DFT results

Zr$_4$TeS$_3$Se$_4$, two-dimensional crystal | DFT-PBE (remark: doubtful: the cell and its end members may not have kept one structure) | enthalpy of mixing from the two-dimensional end members ZrSSe and ZrTeSe of the same structure type: 4.037 meV/atom